Computed values

crystal	symmetry	system	functional	remark	configurational energy relative to the ordered C2 structure containing 67% unlike pairs [meV per atom]
GeSiS₂Se₂	P1	P1-type order, 67% pairs of dissimilar atoms	HSE06+D3(BJ)	doubtful: it includes the strain energy of another functional's geometry	0.680
SnGe2O6	C2	P1 order with 33% unlike pairs	DFT-HSE06	doubtful: it includes the strain energy of another functional's geometry	10.70
CdAl2Se2Te2	Ama2	C2 order with 50% unlike pairs	MS2	doubtful: it includes the strain energy of another functional's geometry	49.70